Simulation summary

1. Sn$_3$Pb$_3$S$_2$Te$_4$ (Pm, #6), +0.5% uniaxial deformation along [100]: PET-OMat-S (machine-learned potential) volume 31.9 Å³/atom
2. PdAu (R$\bar{3}$m, #166): PBEsol volume 15.7 Å³/atom
3. TiPt$_3$SiGe (P$\bar{6}$m2, #187): PBEsol volume 14.8 Å³/atom
4. ZrSn$_2$PtSe$_8$ (P2/m, #10), 1 GPa: r2SCAN+D3(BJ) volume 24.6 Å³/atom